First-principles data

Task: estimate the DFT-LDA result for TiV3O6 [R3].
Answer: magnetic moment 0.4 Bohr magnetons per atom

Q: What does HISS give for BeGe₂P₄Sn [No. 82]?
A: The calculated energy gap is 0.0 eV.

Q: What does hybrid DFT (HSE06) give for Pt₃V₂Zn [No. 123] (uniaxially strained by +0.75% along [001])?
A: The atomic volume is 14 Å3/atom.

Task: estimate the DFT (r2SCAN) result for Cr₂Ti₃ [No. 166] (using the Ti₃Mo₂ cell parameters).
Answer: near-Fermi-level density of states (DOS, window half-width ≈ 0.2 eV) 0.782 states/eV per atom